Simulation summary

formula; method; remark; excess energy of In on a substitutional site over the most favorable In configuration there [eV]; energy of the In_Ir–V_Ir pair relative to the most stable In state there [eV]; relative energy of the In interstitial or interstitialcy, referenced to the most stable In state there [eV]
In migration along the Σ5 (210)[001] symmetric tilt grain boundary in fcc Ir; RPBE; the same calculation in r2SCAN missed its lab check; 0.00; 0.32; 1.70